At the B2GP-PLYP-D3(BJ)//ωB97X-D3(BJ) level, the gas-phase ion-pair formation e⁻ + OsMe3 → OsMe2⁺ + CH3⁻ + e⁻ (remark: not checked against measurements) shows a 0 K thermochemical limit for the reaction of 10.18 eV. According to ωB97M-V//ωB97X-D3(BJ), electron-impact polar dissociation of As(SH) gas to SH⁻ + As⁺ (remark: not checked against measurements; an atom's spin-orbit lowering may be too small) has a 0 K thermochemical limit for the reaction of 9.85 eV. According to PBE0-D3(BJ)//ωB97X-D3(BJ), the gas-phase electron–AlHFCl collision process yielding the AlFCl⁺ fragment ion, a neutral H atom and 2 free electrons (remark: not checked against measurements) has a 0 K thermochemical limit for the reaction of 11.72 eV. At the CCSD(T)//ωB97X-D3(BJ) level, the gas-phase ion-pair formation e⁻ + Ge2 → Ge⁺ + Ge⁻ + e⁻ (parent molecule: digermanium) (remark: not checked against measurements) shows a 0 K thermochemical limit for the reaction of 9.22 eV.